Computed values

rev-vdW-DF2 predicts that a two-dimensional structure of 1T-TiSe2 (1 layer) has a ΔH_f of -1.07 eV atom⁻¹.

DFT-PBE predicts that Rh4CuCoO8 [F-43m] (remark: doubtful) has a density of states N(E) averaged over approximately E_F ± 0.4 eV of 0.415 states/eV per atom and a spin polarization P close to the Fermi level of -28.36 %.

RPBE+D3 predicts that the point defect P_Se (next to 3 In) in GaInSe2 [R3m] (1 in 14) (remark: doubtful: it includes the strain energy of another functional's geometry) has a substitution energy of 1.60 eV.

PBE+D3(BJ) gives the point defect P_S in Hf2SSeTe2 [Cm] (1 in 6) a unit-cell edge length a of 14.18 angstrom, a cell length b of 3.734 angstrom, a c-axis length of 6.539 angstrom, an average of the 3 shortest interatomic distances from the doping site of 2.522 angstrom and a relative change in volume per atom of -0.365 %.

r²SCANh gives the point defect N_O (site 2 of 6) in NbTaO5 [P2/m] (1 in 20) (remark: doubtful) a calculated maximum gap around the Fermi energy of 2.558 eV.

DFT-r2SCAN predicts that the point defect Se_Cl in Ba2F2BrCl [P4mm] (1 in 4) (remark: doubtful: it includes the strain energy of another functional's geometry) has a substitution energy of 3.29 eV.

DFT-PBEsol gives ZrSi2-type HfGe2(001) (3.8 Å film) an E_vac − E_F of 4.45 eV.

DFT-PBE gives NbTiSi2(100) [Immm] (7.2 Å film) a nearest-neighbor distance averaged over all atoms of 2.575 angstrom, a slab thickness between the outermost nuclei of 5.401 angstrom and a minimum nearest-neighbour distance of 2.537 angstrom.

DFT (LDA) predicts that NiZrSi2(010) [Pmn2_1] (5.7 Å film) has an E_vac − E_F of 3.18 eV.

DFT (LDA) gives Mg5CdSe6 [P3m1] a volume per atom of 25.6 Å³ per atom.

DFT (LDA) gives MnPS3 [C2/m] (remark: not the ground state) a magnetic moment of 0.99 Bohr magnetons per atom.

PET-OMat-S (machine-learned potential) gives Zn2Cu5 [R-3m] a Hill shear modulus of 38.77 GPa, a modulus of elasticity (Hill average) of 105.2 GPa, an elastic stiffness c11 of 186.6 GPa, an elastic stiffness c12 of 90.34 GPa, an elastic stiffness c13 of 85.15 GPa and an elastic stiffness c33 of 212.4 GPa.